Computed values

At the HSE06 level, strontium borohydride [No. 60] shows a theoretical least direct gap of 7.26 eV and a theoretical band gap with spin-orbit coupling of 7.11 eV.
At the HSE06 level, C4H8CoO7 [No. 2] shows a theoretical least direct gap of 3.63 eV.
At the HSE06 level, RaSeS2 [No. 113] shows a theoretical least direct gap of 2.32 eV, a theoretical band gap with spin-orbit coupling of 2.28 eV and a theoretical least direct gap with spin-orbit coupling of 2.28 eV.
According to r2SCAN, Ba3In2O4S2 [No. 139] has a theoretical least direct gap of 0.72 eV.
At the HSE06 level, C2H4N8O6 [No. 2] shows a theoretical least direct gap of 4.36 eV and a theoretical band gap with spin-orbit coupling of 4.31 eV.
At the HSE06 level, C4H10BN3 [No. 14] shows a theoretical least direct gap of 6.21 eV and a theoretical band gap with spin-orbit coupling of 6.12 eV.
At the HSE06 level, Ba2Cu2ZrS5 [No. 12] shows a theoretical least direct gap of 1.18 eV and a theoretical band gap with spin-orbit coupling of 0.96 eV.
According to HSE06, K2CeInCl8 [P2/m] has a theoretical least direct gap of 3.75 eV.